First-principles data

formula  space group  system  functional  remark  result
B20 RhSn  -  (001)-oriented surface, 7.7 Å thick  PBEsol  -  DOS within ~0.2 eV of E<sub>F</sub> 0.607 states/eV per atom
ordered Hf<sub>0.5</sub>Zr<sub>0.5</sub>N  Pmmn, orthorhombic  (100)-oriented surface, 9.4 Å thick  PBEsol  -  DOS within ~0.2 eV of E<sub>F</sub> 0.518 states/eV per atom
D022-TiGa<sub>3</sub>  -  -  SCAN  -  DOS within ~0.2 eV of E<sub>F</sub> 0.341 states/eV per atom; ⟨v<sub>F</sub>⟩ 5.954 10⁵ m/s
ordered W<sub>0.75</sub>Mo<sub>0.25</sub>  R-3m, rhombohedral  (0001)-oriented surface, 3.7 Å thick  PBEsol  -  DOS within ~0.2 eV of E<sub>F</sub> 1.063 states/eV per atom
ScHf<sub>3</sub>  P6<sub>3</sub>/mmc, hexagonal  -  PBE  -  DOS within ~0.2 eV of E<sub>F</sub> 0.737 states/eV per atom
C11b NbSi<sub>2</sub>  I4/mmm, tetragonal  (001)-oriented surface, 8.2 Å thick  PW91  -  DOS within ~0.2 eV of E<sub>F</sub> 0.363 states/eV per atom
VTaC2  P4/mmm  -  r2SCAN  -  DOS within ~0.2 eV of E<sub>F</sub> 0.498 states/eV per atom; ⟨v<sub>F</sub>⟩ 5.280 10⁵ m/s
CoFe  P-6m2, hexagonal  -  PBEsol  -  DOS within ~0.2 eV of E<sub>F</sub> 1.741 states/eV per atom; ⟨v<sub>F</sub>⟩ 2.517 10⁵ m/s; spin polarization near E<sub>F</sub> 11.88 %
ReCoB  -  (100) surface slab, film thickness ~8 Å  r2SCAN  -  DOS within ~0.2 eV of E<sub>F</sub> 0.794 states/eV per atom
hcp Cu  -  (0001)-oriented surface, 10.3 Å thick  LDA  -  DOS within ~0.2 eV of E<sub>F</sub> 0.296 states/eV per atom
ordered PtGe<sub>0.5</sub>Si<sub>0.5</sub>  -  (010) surface slab, film thickness ~12 Å, plane indexed on the ordered lattice, Pd replacing the outermost Ge atoms  PBE  -  DOS within ~0.2 eV of E<sub>F</sub> 0.312 states/eV per atom
VMoO<sub>2</sub>  P-3m1, trigonal  (10-10)-oriented surface, 9.5 Å thick  PBE  doubtful: the cells may differ in a second way, such as a distortion that only some of them made, so their differences needn't come from the stated change  DOS within ~0.2 eV of E<sub>F</sub> 0.454 states/eV per atom
RuFe<sub>2</sub>Ni  P4/mmm, tetragonal  -  PBE  -  DOS within ~0.2 eV of E<sub>F</sub> 1.696 states/eV per atom; ⟨v<sub>F</sub>⟩ 1.836 10⁵ m/s; spin polarization near E<sub>F</sub> -24.13 %; Hill-averaged shear modulus G<sub>H</sub> 41.78 GPa; Young's modulus E in the Hill approximation 114.2 GPa; single-crystal elastic constant C11 199.9 GPa
HfZr2CN2  Immm  (010) surface, 6.9 Å film  PBE  -  DOS within ~0.2 eV of E<sub>F</sub> 0.234 states/eV per atom
rock-salt SnAs  Fm-3m, cubic  (001)-oriented surface, 8.6 Å thick  PBEsol  doubtful  DOS within ~0.2 eV of E<sub>F</sub> 0.583 states/eV per atom
VWCN  R3m, rhombohedral  (11-20)-oriented surface, 6.1 Å thick  r2SCAN  -  DOS within ~0.2 eV of E<sub>F</sub> 0.428 states/eV per atom